* Nb on W's site in free-standing monolayer 2H-WS2: r2SCAN+rVV10 (remark: not checked against measurements) neutral-defect formation energy versus bcc Nb and bcc W -0.63 eV
* monoclinic HfO2 (P2_1/c), nearest-neighbor V_O–Sn_Hf pair, O site with 3 Hf ligands, mean bond length 2.08 Å, net spin moment 1 μB when the charge is +1 and 0 μB when it is 0: DD-r2SCAN (remark: one charge is never the lowest (negative U)) ΔQ (+1/0) 4.64 amu^½ Å, maximum atomic displacement between charge states +1 and 0 0.37 Å
* anatase TiO2 with 1 Ca for Ti and 2 F for O in 8 formula units, lowest arrangement found, stress-free, space group P-42m: r2SCAN+rVV10 (remark: not checked against measurements) mean Ti–X distance (X = bonded atom) 1.920 Å, effective CN of Ti atoms 5.6, mean Ca–X distance (X = bonded atom) 2.364 Å, effective CN of Ca atoms 6
* I–Si bond cleavage in SiI* to form I* and Si* on Ni-terminated δ-Ni2Si(100) (axis convention b < a < c): r2SCAN+rVV10//rev-vdW-DF2 (remark: the same calculation in rev-vdW-DF2 missed its lab check; a bond is so stretched that an adsorbate may be little more than its pieces) activation barrier relative to the adsorbed reactant 0.15 eV
* gas-phase abstraction Pt(MeCp)(CH3)3 + NH2 → Pt(MeCp)(CH2)(CH3)2 + NH3: PBE0-D3(BJ)//ωB97X-D3(BJ) (remark: the same calculation in ωB97M-V missed its lab check on activation energies) enthalpy of the doublet transition state relative to the separated reactants at 298 K 3.0 kJ/mol
* InP (F-43m) with Si on 6.25% of the P sites (1.2×10²¹ cm⁻³), periodic array of neutral dopants, at the undoped r2SCAN+rVV10 lattice, no spin-orbit coupling: LAK on r2SCAN geometries (remark: not checked against measurements) doping shift ΔEv of the lowest-energy component of the split VB edge -0.581 eV, spectral weight of the lowest sublevel of the split valence band edge 13 %, ΔE on doping of the 2nd-lowest split VBM level 0.247 eV, weight of the second-lowest split VBM level in the spectral function 86 %
* sphalerite-type GaN with Sr and Sn occupying 25% and 25% of the cation sublattice, respectively, stress-free, Ga24Sr12Sn12N48 SQS supercell, one configuration: HSE06 on r2SCAN+rVV10 geometries (remark: this method missed its lab check; a structure has almost no gap, so the k-mesh may be too coarse) calculated electronic band gap (counting any defect levels) 0.72 eV
* non-crystalline In–Ga–Zn oxide with [In]:[Ga]:[Zn] = 2:2:1, Zn atom (bonded to 4 O; 3.08 Å from the defect) at interstitial H (charge +1; as a hydroxyl; nearest metals Zn at 2.3 Å, Zn at 2.5 Å, In at 2.7 Å, Ga at 2.9 Å and Ga at 3.0 Å): HSE06 on r2SCAN geometries (remark: such values missed their lab check; a learned potential made the glass; includes a lasting rearrangement of the glass) QCC C_Q for Zn-67 -21.0 MHz
* interstitial hydrogen in amorphous InGaZnO4 quenched at 3 K/ps, 168-atom cell, configuration 2: HSE06 + transition-state theory with r2SCAN prefactors (remark: a learned potential made the glass; the activation energy is too high, to judge by measurements) activation energy of the defect diffusion coefficient, charge +1, 100–400 °C 1.33 eV, log10 of the diffusion pre-exponential factor D0 in cm²/s, charge state +1, 100 to 400 °C -0.9
* O-transfer step from adsorbed CCCHCHO to the Cu(111) surface, CCCHCHO* → CHCHCC* + O*: harmonic transition-state theory on optB88-vdW//rev-vdW-DF2 (remark: the same calculation in rev-vdW-DF2 missed its lab check on barriers) 200 °C forward rate constant, log10(k/s⁻¹) -6.2, 300 °C forward rate constant, log10(k/s⁻¹) -3.0, 400 °C forward rate constant, log10(k/s⁻¹) -0.8, log10 kb (s⁻¹ per site, unit coverages) at 300 °C 5.8
* splitting of the germanium–hydrogen bond of Ge(SiH3)2F–H (a cluster mimicking SiGe) by the OH⁻ anion in water, 3 extra explicit H2O, [etchant] = 1 M, associative pathway: r2SCAN-D4/SMD//B3LYP-D4 (remark: this method missed its lab check; the change with temperature is unreliable; ωB97M-V's barriers for Ge and SiGe are far above those from measured etch rates) log10(k_Eyring/s⁻¹) per bond at 80 °C with 1 mol/L etchant 0.5
* Sn impurity at the (11-21) symmetric tilt boundary with [1-100] tilt axis in hexagonal close-packed Ru, 0.84 nm² per solute atom: PBEsol (remark: only its sign in r2SCAN was checked against measurements) ΔW_sep per solute atom (Rice-Wang), as-cleaved solute site, negative for embrittlement -2.68 eV
* Pd2Si(10-10) slab (P-62m), outer planes as cut: Pd/Pd/Si/Pd at depths of 0.0/1.2/1.5/1.9 Å: RPBE//rev-vdW-DF2 (remark: not checked against measurements) surface energy γ (at mid-range chemical potentials) 1.35 J/m²
* gas-phase dissociation SnMeF → SnF + CH3: r2SCAN-D4//ωB97X-D3(BJ) (remark: not checked against measurements) bond dissociation energy at 0 K 2.23 eV
* clean (101) facet of anatase-phase TiO2, ordered monolayer of the carboxylic acid C12H24O2 (R-COOH → RCOO* + H*, R = undecyl, H* on a surface anion): rev-vdW-DF2 (remark: this kind of calculation missed its lab check) most favourable monolayer density in terms of energy per molecule (of 2.58, 3.45 and 5.17) 3.45 molecules/nm²
* clean NiAl(110), intact adsorbed Ti(NMe2)4, at a coverage of 1.08/nm²: r2SCAN on r2SCAN+rVV10 geometries work function after adsorption 3.06 eV